* aqueous [In(C6H4O2)(OH)(H2O)3] complex, octahedral, singlet, ligand bound by 2 phenolic O; ligand, in any protonation state: catecholate: ωB97M-V/SMD//B3LYP-D4 with no outer waters lowest Wiberg bond order from In to the ligand's phenolic O 0.43, highest Wiberg bond order from In to the ligand's phenolic O 0.44, Wiberg index W_In–OH 0.58, smallest In–O(water) Wiberg bond index (WBI) 0.23, maximum indium–water bond order (Wiberg) 0.24